{"compound": "SrLa3Ag2Zn2", "space_group": "Cm", "method": "PET-MAD-S 1.6 (machine-learned potential)", "Voigt–Reuss–Hill shear modulus [GPa]": 12.40, "isotropic Young's modulus in the Voigt–Reuss–Hill (VRH) scheme [GPa]": 33.56, "maximum zone-centre phonon frequency ω_max of the modelled cell [cm⁻¹]": 136.3, "ν_VRH": 0.353, "speed of sound (longitudinal, polycrystalline) [km/s]": 2.961, "polycrystalline transverse sound velocity [km/s]": 1.411}
{"compound": "In4AlAs3Sb2", "space_group": "Cm", "method": "HSE", "remark": "doubtful: it includes the strain energy of another functional's geometry", "formation energy per atom [eV/atom]": -0.32}